First-principles data

Formula & System & Method & Remark & Result \\
\hline
reaction of HF with ScCl$_{2}$(H$_{2}$O)–NHSc(OH)$_{2}$(H$_{2}$O) (model compound for ScN) that cleaves the Sc–N linkage in aqueous solution & plus 3 explicit H2O, etchant conc. 1 M, route beginning with attachment of the incoming group to the metal & r2SCAN-D4/SMD//B3LYP-D4 & this method missed its lab check; the metal has fewer neighbors than in many solids, so may react far more easily than its film; the metal may hold too few waters; ωB97M-V's barriers on metals are below measured ones; forms with a further bridge, which can be much lower, were left out & Gibbs energy barrier at 25 °C (largest rise from the reactants or any minimum reached first) 54.8 kJ/mol; log10 of the Eyring rate per bond in s⁻¹ (25 °C, 1 mol/L of etchant) 3.2 \\
bare (110) surface of NiAl & ordered monolayer of the carboxylic acid C7H5F9O2 (R-COOH → RCOO* + ½ H2, R = 1H,1H,2H,2H-perfluorohexyl), grafting density 3.46 molecules/nm², 2 per simulation cell & optB88-vdW on rev-vdW-DF2 geometries & not checked against measurements & reaction energy per molecule (from the uncoated surface and the gas, negative if favourable) -2.22 eV \\
interfacial Ni in the Ir(111)/Al$_{2}$O$_{3}$(0001) coincidence interface (alpha polymorph of Al$_{2}$O$_{3}$, Al-terminated) & 1 solute per 0.77 nm², 3:1 surface unit cell match, twist angle 30°, Al$_{2}$O$_{3}$ strain -1.1% and -1.1% & GGA-PBEsol & the same calculation in r2SCAN missed its lab check; an idealized interface, with no sites tried inside the Al2O3; the cell's two interfaces act on each other across the thin layer & Rice-Wang change in the work of separation per solute atom (negative if embrittling) (solute on the Ir fracture surface) 0.07 eV \\
4H-SiC & pair made of carbon-site sulfur and a silicon vacancy, hk configuration, C(h) and Si(k) sites, total magnetic moment 1 μ_B for q = -1 and 0 μ_B for q = -2 & HSE06 & - & transition level above valence band (-1/-2) 2.23 eV; transition level below conduction band (-1/-2) 0.91 eV \\